First-principles data

| Crystal | Symmetry | System | Functional | Result |
|---|---|---|---|---|
| Zr3Sc3Ru2Pt4 | I4/mmm | - | rev-vdW-DF2 | density of states within about 0.4 eV of the Fermi level 0.657 states/eV per atom |
| Nb1 Pt1 Si1 | Pnma | in the HfPtSi lattice | GGA-PBEsol | density of states within about 0.4 eV of the Fermi level 0.599 states/eV per atom |
| HfNb3Ru2 | P4/mmm | - | r²SCAN | density of states within about 0.4 eV of the Fermi level 0.923 states/eV per atom; highest zone-centre vibration of the computed cell 225.1 cm⁻¹; energy of mixing from Hf2Ru and Nb2Ru in the P4/mmm structure 109.4 meV/atom |
| ZrNb4VN6 | R3 | - | r2SCAN+SOC | density of states within about 0.4 eV of the Fermi level 0.309 states/eV per atom |